Cs4CaPb3F12 (space group Im-3m)
functional: DFT-r2SCAN
electron density-of-states effective mass: 1.3 m₀
NC (300 K): 3.5e+19 cm^-3
energy of the next conduction band above the lowest one: 0.00 eV
effective mass (holes): 0.61 m₀
DOS effective mass m*_DOS (holes): 0.58 m₀
valence band effective density of states Nv at room temperature: 1.1e+19 cm^-3